the Boltzmann equation for a metal (on r2SCAN's electron-phonon coupling, with PBEsol's spin-orbit correction) run on Sc3HfN4 (Cmmm), spin-orbit: if heavy finished: electron-phonon resistivity ρ_e-ph at room temperature = 10.20 μΩ-cm, electrical resistivity due to phonon scattering at room temperature in the direction of highest conductivity (r²SCAN plus any spin-orbit coupling correction) = 10.11 μΩ-cm, resistivity anisotropy ρ_max/ρ_min (r2SCAN, with any spin-orbit correction) = 1.02, electronic mean free path ℓ at room temperature from r²SCAN, with any spin–orbit coupling correction included = 17.1 nm, electron Drude lifetime τ_D at room temperature from r2SCAN, with spin–orbit correction if any = 18.0 fs, 300 K resistivity of 8-nm-wide square nanowires from r2SCAN, corrected for spin-orbit interaction where applicable = 25.1 μΩ-cm
phonons alone in r2SCAN, at 300 K run on BeAl₄ (I4/m, no. 87), spin-orbit: if heavy finished: electron-phonon resistivity ρ_e-ph at room temperature = 3.55 μΩ-cm, electronic mean free path ℓ at room temperature from r²SCAN, with any spin–orbit coupling correction included = 16.0 nm